Relaxed structures from a DFT study of interstitial Rh in SiC (P63mc); 4H polytype

They can include metastable forms, forms that only their symmetry keeps from distorting, and reference structures, such as a clean host or a free molecule. Many lattices were held, and may come from another functional. Learned potentials proposed many of the starting structures, and made any amorphous part.

A supercell with the defect (80 C, 1 Rh and 80 Si atoms, charge +2, net moment 1 μB), relaxed in HSE06:
161
Lattice="-6.1558 10.6622 0 7.6948 -2.6655 -10.0772 -12.3116 -5.3311 0" pbc="T T T"
Si -3.079 -5.333 -10.074
Si -4.618 -2.668 -10.074
Si -3.076 0 -10.076
C -6.155 -5.342 -8.182
C -3.077 -5.339 -8.182
C -7.688 -2.681 -8.188
C -4.616 -2.669 -8.185
C -1.55 -2.672 -8.189
C 1.514 -2.659 -8.195
C 4.498 -2.603 -8.242
C -9.173 -0.037 -8.228
C -6.138 0.001 -8.186
C -3.072 0 -8.188
C -0.011 -0.019 -8.193
C 3.067 -0.004 -8.199
C 1.539 2.544 -8.246
C -10.774 2.658 -8.169
C -7.577 2.727 -8.242
C -4.587 2.673 -8.193
C -1.528 2.668 -8.187
C -6.14 5.348 -8.192
C -3.073 5.337 -8.185
C -0.003 5.331 -8.177
Si -9.008 1.855 -7.655
Si 1.572 4.216 -7.658
Si -6.147 -3.56 -7.555
Si -3.082 -3.555 -7.555
Si -0.012 -3.545 -7.559
Si -7.653 -0.912 -7.555
Si -4.604 -0.893 -7.556
Si -1.546 -0.901 -7.558
Si 1.528 -0.891 -7.559
Si 4.591 -0.852 -7.556
Si -0.024 1.736 -7.561
Si 3.1 1.742 -7.563
Si -6.094 1.774 -7.562
Si -3.065 1.773 -7.558
Si -4.613 4.446 -7.558
Si -7.669 4.484 -7.56
Si -3.139 7.109 -7.556
Si -0.23 7.23 -7.616
Si -4.614 -6.207 -7.53
Si -1.556 4.431 -7.534
Rh -10.785 0.901 -6.851
C -7.709 -6.207 -5.663
C -6.156 -3.555 -5.662
C -3.081 -3.553 -5.661
C -9.239 -3.547 -5.67
C -7.679 -0.897 -5.664
C -4.613 -0.891 -5.663
C -1.541 -0.889 -5.663
C 1.532 -0.886 -5.663
C -6.152 1.777 -5.671
C -3.078 1.774 -5.664
C -0.003 1.779 -5.668
C -7.697 4.443 -5.669
C -4.622 4.444 -5.665
C -1.558 4.436 -5.65
C -6.166 7.109 -5.664
C -3.099 7.113 -5.663
C -10.771 -0.89 -5.649
C -12.384 1.816 -5.615
C -9.223 1.777 -5.645
C -10.776 4.457 -5.649
Si -6.166 -5.32 -5.032
Si -7.689 -2.672 -5.037
Si -4.616 -2.664 -5.037
Si -1.544 -2.663 -5.04
Si -9.169 -0.035 -4.97
Si -6.14 0 -5.039
Si -3.076 -0.002 -5.039
Si -0.006 -0.004 -5.039
Si 3.063 0.006 -5.035
Si 1.534 2.643 -5.035
Si -10.792 2.731 -4.972
Si -7.668 2.682 -5.038
Si -4.61 2.67 -5.043
Si -1.546 2.655 -5.031
Si -9.227 5.343 -5.032
Si -6.156 5.337 -5.041
Si -3.097 5.337 -5.033
Si -0.073 5.318 -4.97
Si -4.635 8.002 -5.038
Si -1.596 8.028 -5.012
C -10.776 -2.66 -3.153
C -7.695 -2.663 -3.153
C -6.158 0 -3.156
C -7.701 2.661 -3.16
C -4.615 2.666 -3.16
C -6.159 5.329 -3.153
C -9.236 -5.324 -3.148
C -4.617 -2.666 -3.149
C -12.32 0.001 -3.118
C -9.231 -0.005 -3.119
C -3.079 -0.001 -3.148
C -0.002 0 -3.148
C -13.863 2.672 -3.136
C -10.777 2.668 -3.12
C -1.539 2.662 -3.145
C -12.311 5.331 -3.149
C -9.232 5.331 -3.147
C -3.08 5.331 -3.148
C -7.697 7.997 -3.149
C -4.62 7.997 -3.148
Si -10.776 -4.442 -2.522
Si -7.687 -4.436 -2.528
Si -12.316 -1.785 -2.506
Si -9.23 -1.788 -2.507
Si -6.152 -1.776 -2.522
Si -3.078 -1.778 -2.524
Si -13.865 0.896 -2.504
Si -10.774 0.888 -2.501
Si -7.686 0.889 -2.511
Si -4.621 0.891 -2.535
Si -1.54 0.885 -2.521
Si -6.154 3.548 -2.537
Si -15.396 3.561 -2.52
Si -12.322 3.563 -2.505
Si -9.227 3.561 -2.51
Si -3.079 3.552 -2.521
Si -10.77 6.222 -2.52
Si -7.695 6.222 -2.524
Si -4.618 6.216 -2.529
Si -6.158 8.884 -2.529
C -10.77 -4.446 -0.62
C -12.311 -1.782 -0.615
C -9.234 -1.783 -0.617
C -6.15 -1.773 -0.626
C -13.851 0.889 -0.615
C -10.774 0.887 -0.616
C -7.7 0.885 -0.624
C -4.632 0.894 -0.646
C -1.536 0.881 -0.616
C -6.16 3.534 -0.648
C -3.075 3.547 -0.624
C -15.379 3.56 -0.628
C -12.308 3.557 -0.617
C -9.23 3.555 -0.62
C -13.829 6.231 -0.641
C -10.763 6.222 -0.625
C -7.689 6.22 -0.622
C -4.613 6.206 -0.633
C -9.229 8.886 -0.62
C -6.144 8.876 -0.625
Si -3.105 0.011 -0.052
Si -15.359 5.346 -0.053
Si -6.155 5.299 -0.058
Si -7.687 -2.66 -0.006
Si -9.238 -0.004 0.001
Si -6.164 0 -0.009
Si -13.843 2.665 0
Si -7.699 2.657 -0.006
Si -4.621 2.661 -0.016
Si -1.538 2.661 0.001
Si -12.299 5.334 -0.006
Si -9.232 5.331 -0.003
Si -3.074 5.322 -0.004
Si -10.772 7.996 -0.004
Si -7.684 8 -0.023
Si -4.599 7.984 -0.041
Si -6.153 10.643 -0.019
